When a polar o-phase (Pca21) Hf0.5Zr0.5O2 (001) film with 6 layers of metal ions and vacuum on both sides (polar axis c, Hf and Zr in alternate planes, 1×2 cell, with 2 × (OH⁻ added on the positive face and H⁺ added on the negative face), doped with 1 Ce for Hf per 53 Å² cell, dopants in the middle layers) is calculated with r2SCAN+rVV10 (remark: not checked against measurements), the mean effective coordination number of Ce is 6.8, the mean bond length of Ce is 2.274 Å, the mean Bader charge of Ce is 2.39 e and the mean change in the bond vectors far from the dopants is 0.02 Å.